Computed values

[LDA] MgBe2N2 [P-3m1, no. 164]: lowest q = 0 optical phonon frequency ν_opt (minus sign if imaginary) = 336.8 cm-1, ε∞ (isotropic average) = 4.548, long-wavelength index of refraction (isotropic average) = 2.133, ne − no = 0.070